Computed values

1. ordered Hf0.5Zr0.5O2 [Pc], Sr–Ti defect pair (Sr_Hf–Ti_Hf), polar orthorhombic phase, Hf and Zr in alternate (001) planes, charge -1, spin 1/2, about C1 symmetry, nucleus: Sr with 8 O at 2.33 to 3.02 Å, part of the defect, 2.33 Å from the atom with the most spin: HSE06 (remark: this charge is never the stable one; the isotropic part lacks core polarization) ⁸⁷Sr A-tensor principal component with the smallest absolute value -12.6 MHz, ⁸⁷Sr principal hyperfine coupling constant of intermediate magnitude -12.7 MHz, ⁸⁷Sr principal hyperfine coupling constant of largest magnitude -32.9 MHz
2. polar orthorhombic hafnia [Pca2_1], F–Sr defect pair (F_O–Sr_Hf), charge 0, spin 1/2, on the O site with 3 Hf at a mean 2.10 Å, about C1 symmetry, nucleus: Sr with 7 O at 2.31 to 3.04 Å and 1 F at 2.44 Å, part of the defect, 2.33 Å from the atom with the most spin: HSE06 (remark: this charge is never the stable one; the electron may be partly the host's own; the isotropic part lacks core polarization) ⁸⁷Sr A-tensor principal component with the smallest absolute value -12.0 MHz, ⁸⁷Sr principal hyperfine coupling constant of intermediate magnitude -12.1 MHz, ⁸⁷Sr principal hyperfine coupling constant of largest magnitude -33.2 MHz
3. antiferrodistortive STO, Co substituting for Ti (Co_Ti), charge +1, spin 1, about C1 symmetry, nucleus: Sr with 12 O at 2.66 to 2.87 Å, 3.33 Å from the atom with the most spin, mean of 3 alike: HSE06 (remark: a lower, rearranged state exists; some of the distortion may be the host's own; the isotropic part lacks core polarization) ⁸⁷Sr A-tensor principal component with the smallest absolute value -0.65 MHz, ⁸⁷Sr principal hyperfine coupling constant of intermediate magnitude -0.68 MHz, ⁸⁷Sr principal hyperfine coupling constant of largest magnitude -1.41 MHz
4. m-zirconium dioxide, Si–Sr defect pair (Si_Zr–Sr_Zr), charge -1, spin 1/2, about C1 symmetry, nucleus: Sr with 8 O at 2.27 to 3.05 Å, part of the defect, 4.59 Å from the atom with the most spin: HSE06 (remark: this charge is never the stable one; the isotropic part lacks core polarization) ⁸⁷Sr A-tensor principal component with the smallest absolute value -1.62 MHz, ⁸⁷Sr principal hyperfine coupling constant of intermediate magnitude -1.64 MHz, ⁸⁷Sr principal hyperfine coupling constant of largest magnitude -5.72 MHz
5. wurtzite gallium nitride, Sr substituting for Ga (Sr_Ga), charge +1, spin 1, about Cs symmetry, nucleus: Sr with 5 N at 2.30 to 3.00 Å, part of the defect, 2.34 Å from the atom with the most spin: HSE06 (remark: rough, as it's sensitive to the k-mesh; the isotropic part lacks core polarization) ⁸⁷Sr A-tensor principal component with the smallest absolute value -14.4 MHz, ⁸⁷Sr principal hyperfine coupling constant of intermediate magnitude -24.7 MHz, ⁸⁷Sr principal hyperfine coupling constant of largest magnitude -35.6 MHz